Simulation summary

| crystal | symmetry | theory | shear modulus [GPa] | Young's modulus [GPa] |
|---|---|---|---|---|
| Ce3HfSb5 | P6_3/mcm, #193 | DFT (r2SCAN) | 37 | 92 |
| La4ScTe5 | R-3m | r2SCAN+rVV10 | 25 | 67 |